Q: What does rev-vdW-DF2 give for *Mo(NH)F$_{3}$ + *H → *Mo(NH)F$_{2}$ + *HF over Mo/N-terminated β-phase Mo$_{2}$N(001) (remark: this method puts whole depositions too far uphill)?
A: The reaction energy (each species adsorbed separately) is 1.87 eV.

Q: What does r2SCAN+rVV10//rev-vdW-DF2 give for the splitting of adsorbed CHNH into adsorbed HCN and one hydrogen adatom on the silicon-terminated (210) face of HfSi (axis lengths b < c < a) (remark: not checked against measurements)?
A: The reaction energy (each species adsorbed separately) is 0.20 eV.

Task: estimate the r2SCAN+rVV10//rev-vdW-DF2 result for CHNH$_{2}$(a) → CHNH(a) + H(a) on HfN(100)-Hf/N (remark: not checked against measurements; the program warned about an electronic state).
Answer: reaction energy (each species adsorbed separately) -1.10 eV

Q: What does r2SCAN+rVV10//rev-vdW-DF2 give for the reaction TiNBr3* → TiNBr2* + Br* on N/Ti-terminated TiN(100) (remark: this method puts whole depositions too far uphill)?
A: The reaction energy (each species adsorbed separately) is 0.21 eV.

Task: estimate the r2SCAN+rVV10//rev-vdW-DF2 result for the elementary step NCCN* + * → CCN* + N* on Ru(0001) (remark: not checked against measurements).
Answer: reaction energy (each species adsorbed separately) -1.53 eV

Q: What does rev-vdW-DF2//r2SCAN+rVV10 give for the reaction O-H* + SiPh(OMe)3 → O-SiPh(OMe)2* + MeOH (SiPh(OMe)3 = trimethoxy(phenyl)silane) on amorphous SiO$_{2}$ surface bearing 4.1 OH groups per nm² (1.45 nm² supercell) (remark: not checked against measurements; one patch of a glass that a learned potential made; the slab has a lower form)?
A: The reaction energy (from the separated reactants to the adsorbed products) is -1.30 eV, the reaction energy (from the separated reactants to the separated products) is -0.85 eV and the desorption energy of the gaseous product is 0.46 eV.

Q: What does ωB97M-V//r2SCAN+rVV10 give for the reaction Cl* + H* → HCl(g) (recombinative desorption; both atoms leave one Si atom) with both atoms from the first of two neighbouring top atoms that aren't dimerised (SiH-Cl and SiH-H) on otherwise H-saturated Si(001)-2×1 with in-plane strain ε∥ = +1.5% (2.44 nm² surface cell) (remark: not checked against measurements)?
A: The reaction energy (to the separated products) is 2.63 eV, the reaction energy (to the adsorbed products, before desorption) is 2.41 eV and the desorption energy of the gaseous product is 0.22 eV.

Task: estimate the RPBE//r2SCAN+rVV10 result for the reaction Cl* + H* → HCl(g) (recombinative desorption) at the two atoms of one dimer (Ge-Cl and Ge-H) on otherwise H-covered Si(001)-2×1, with its top layer of Ge (2.36 nm² cell) (remark: not checked against measurements).
Answer: reaction energy (to the separated products) 1.54 eV, reaction energy (to the adsorbed products, before desorption) 1.55 eV and desorption energy of the gaseous product -0.01 eV